Simulation summary

With r2SCAN+rVV10, we obtain for BiBaSe₃ [C2/m, #12] (remark: elastically unstable) an elastic constant (C11) of 43.8 GPa, an elastic constant (C12) of 19.3 GPa, an elastic constant (C13) of 16.0 GPa, an elastic constant (C22) of 94.9 GPa, an elastic constant (C23) of 24.5 GPa and an elastic constant (C33) of 36.2 GPa. With DFT (r2SCAN), we obtain for Rh₆La₂B [Fm3̄m, #225] an elastic constant (C11) of 236 GPa, an elastic constant (C12) of 127 GPa and an elastic constant (C44) of 65.1 GPa.